{"formula": "YZnTe₂", "sg": "Amm2", "xc": "r2SCAN+rVV10", "imaginary dielectric function ε2 (interband only) at 3 eV": 12, "imaginary dielectric function ε2 (interband only) at 5 eV": 11}
{"formula": "Y₃Cu₈Al₃", "sg": "Immm", "xc": "r2SCAN meta-GGA", "imaginary dielectric function ε2 (interband only) at 3 eV": 10, "imaginary dielectric function ε2 (interband only) at 5 eV": 6.9}
{"formula": "Ti3VIr2", "sg": "P-3m1", "xc": "r2SCAN meta-GGA", "imaginary dielectric function ε2 (interband only) at 3 eV": 19, "imaginary dielectric function ε2 (interband only) at 5 eV": 14}
{"formula": "La₄Mg₃Sn", "sg": "R3̄m", "xc": "r2SCAN meta-GGA", "imaginary dielectric function ε2 (interband only) at 3 eV": 11, "imaginary dielectric function ε2 (interband only) at 5 eV": 5.6}